First-principles data

bare TiO2(110) in the rutile structure, ordered monolayer of the thiol C11H25NS (R-SH → RS* + H*, R = 11-aminoundecyl, H* on a surface anion), 2-molecule cell, 3.49 molecules/nm² by optB88-vdW on rev-vdW-DF2 geometries (remark: not checked against measurements; sensitive to the slab's thickness; protons moved, so the layer isn't quite the equation's product) -> per-molecule reaction energy ΔE_r (from the uncoated surface and gaseous reactant, ΔE_r < 0 favorable) -2.25 eV
W2N (I41/amd), free-standing 0.55 nm diameter [110] nanowire, 12 atoms per repeat, as W8N4 by RPBE on rescaled r²SCAN geometries (remark: partly reconstructed from the ideal cut; functionals differ widely on its moments; its moments gain little, and may vanish with more k-points) -> highest atom-resolved magnetic moment 0.12 μ_B, minimum atomic magnetic moment m_min (negative when opposite to the largest moment) -0.04 μ_B, Σμ_i over all atoms in the 12-atom cell 0.07 μ_B
monoclinic HfO2 (P21/c), Os on Hf's site, charge -2, atom: O with 3 Hf at 2.06 to 2.11 Å, 2.9 Å from the defect by PBEsol ΔSCF on r²SCAN geometries (remark: such values missed their lab check) -> O 1s binding energy shift with respect to the corresponding site in the pristine bulk -1.06 eV, O 1s core-level binding energy shift relative to the average over O sites in the perfect crystal -0.82 eV
Sn on Pd's site in amorphous Pd80Si20, mean over sites by PBEsol on r²SCAN geometries (remark: not checked against measurements; a learned potential made the glass; sites were chosen for an easy hop of the host's atom) -> migration barrier into a neighboring Pd vacancy 0.18 eV
4H-carborundum, Sc–Mg defect pair (ScSi–MgSi), 4H polytype, charge -1, spin 1, on the hexagonal site of Si and the quasi-cubic site of Si, about C1 symmetry, nucleus: Si with 4 C at 1.81 to 1.89 Å, 1.81 Å from the atom with the most spin by PBEsol on HSE06 geometries (remark: the ground state is unsure; the isotropic part lacks core polarization) -> isotropic part of the ²⁹Si hyperfine tensor 8.62 MHz, axial spin-dipolar term b of the ²⁹Si A-tensor (A∥ = a_iso + 2b) 0.06 MHz
α-cristobalite SiO2(101) slab with single (Q3) silanols at a coverage of 4.9 nm⁻², C atom (in C3H9O4Si; bonded to 3 H and C) of the adsorbed product of the step O-SiHMe(OEt)* + O3 → O-SiH(OEt)(OOOMe)* (earlier: SiHMe(OEt)2 binds at O-H and loses OEt as EtOH), 0.61 nm⁻² coverage by HSE06 ΔSCF on r²SCAN+rVV10 geometries (remark: not checked against measurements; the product may have lower forms) -> core-level C 1s binding-energy shift (relative to C bonded to 3 H and C in gaseous SiHMe(OEt)2) -0.15 eV
diamond cubic elemental silicon (Fd-3m), substitutional Bi dopant (BiSi), in the q = +1 charge state by PBEsol (partly with r²SCAN force constants) + T-matrix (remark: not checked against measurements; from a small supercell, whose images affect the defect strongly) -> lowest frequency of resonant phonon scattering, identified from phase shifts, sharp or broad 1.8 THz
an N vacancy near the interface of Si2N2O on Si(001), 3.3 Å into the amorphous Si2N2O from interface 1, at a site bonded to 3 Si by HISS (remark: one site in one model; shallow levels aren't counted) -> stable charge state q for E_F = E_V (Si) 1 e, stable charge q with the Fermi energy at the bottom of the Si conduction band -1 e
RhAl (rhodium aluminide) (Pm-3m), sheared along [1-11] on (110), cell otherwise free to relax by r2SCAN meta-GGA (remark: not checked against measurements) -> shear strain (engineering) at peak stress 28 %
a layer of atomic O on the TiN(100) surface, 5.6 O atoms/nm² by r²SCAN+rVV10 on rescaled rev-vdW-DF2 geometries (remark: the same calculation in rev-vdW-DF2 missed its lab check on pure metals; metastable, as a structure with a displaced host atom lies lower) -> integral adsorption energy per O atom relative to gaseous H2O − H2, negative if exothermic -0.24 eV
the reactant complex of the gas-phase abstraction Ta(CH3O)5 + OH → Ta(CH3O)4(HCHO) + H2O, doublet by PW6B95-D3(BJ)//ωB97X-D3(BJ) (remark: not checked against measurements) -> H(298 K) − ΣH(free reactants, 298 K) -105.8 kJ/mol
wurtzite AlN (P63mc), C on N's site next to Ti on Al's site, charge +1, spin 1/2, about C3v symmetry, nucleus: Al with 3 N at 1.87 to 1.89 Å and 1 C at 1.98 Å, 1.98 Å from the atom with the most spin, mean of 3 alike by r²SCAN on HSE06 geometries (remark: the isotropic part lacks core polarization) -> a_iso(²⁷Al) -21.7 MHz, ²⁷Al anisotropic hyperfine constant b (A∥ = a + 2b) 1.71 MHz
bare Pt(111), C atom (bonded to O and 2 C, and to Pt of the surface; C-O 1.34 Å, C-C 1.43 to 1.53 Å, C-surface Pt 2.24 Å) of intact adsorbed hexafluoroacetylacetone (enol), coverage 0.94 per nm² by r²SCAN+rVV10 -> vertical distance above the highest heavy atom of the adsorbate-free surface 2.4 angstrom
Pd on Ru's site in amorphous Ru46W28N26, mean over sites by r2SCAN meta-GGA (remark: not checked against measurements; a learned potential made the glass; only 2 sites gave a value) -> site-substitution energy against elemental bulk Pd and Ru 0.49 eV
reaction Rh(CH2CHCHCH2)(Cp)* + O* → Rh(CH2CHCHCH2)* + cyclo[CH(O)CHCHCHCH]* on Rh(211) by harmonic transition-state theory on rev-vdW-DF2 (remark: this method missed its lab check on barriers; the path may rise further; a much lower path may exist; only an estimate, as no saddle converged) -> log10 of the site-normalized forward rate constant in s⁻¹ at unit coverages, 200 °C -17.2, log10 of the site-normalized forward rate constant in s⁻¹ at unit coverages, 300 °C -12.2, log10 of the site-normalized forward rate constant in s⁻¹ at unit coverages, 400 °C -8.6, lg(k_rev/s⁻¹) at 300 °C, site-normalised, unit coverages -13.3
gas-phase addition Mo((CH3)3CN)2Cl2 + H2O → Mo((CH3)3CNH)((CH3)3CN)(OH)Cl2 by transition-state theory with Eckart tunneling on PBE0-D3(BJ)//ωB97X-D3(BJ) (remark: not checked against measurements; may be far slower at low pressure) -> log10 k at 100 °C (high-pressure limit, k in cm³ molecule⁻¹ s⁻¹) -20.2, log10 k at 200 °C (high-pressure limit, k in cm³ molecule⁻¹ s⁻¹) -19.0, log10 k at 300 °C (high-pressure limit, k in cm³ molecule⁻¹ s⁻¹) -18.2, log10 k at 400 °C (high-pressure limit, k in cm³ molecule⁻¹ s⁻¹) -17.5